Simulation summary

| Crystal | Symmetry | Case | Functional | Result |
|---|---|---|---|---|
| ZnCdSn2O6 | Cm | - | GGA-PBEsol | effective mass of electrons 0.17 m₀ |
| In3PAs2 | Imm2 | (100)-oriented surface, 6.4 Å film | HSE06 hybrid DFT | conduction band minimum below the vacuum level 4.3 eV |
| WGeSn | C2/m | - | GGA-PBEsol | average volume per atom 17 Å3/atom |
| ordered Ge0.5Sn0.5O2 | Pmmm | - | rigid-ion Morse (force field) | bulk modulus K 244 GPa |